Crystal; Space group; Functional; Mean phonon frequency (Li) [cm-1]; Mean phonon frequency (Nb) [cm-1]; Mean phonon frequency (O) [cm-1]
rhombohedral LiNbO2; R3m, #160; DFT-r2SCAN; 334; 293; 466